Computed values

Crystal & Space group & Theory & Remark & Energy of mixing from CdSe and HgSe in the F-43m structure [meV/atom] \\
\hline
ordered Cd$_{0.25}$Hg$_{0.75}$Se & P$\bar{4}$3m & PBEsol+D3(BJ) & doubtful: it includes the strain energy of another functional's geometry & 3.312 \\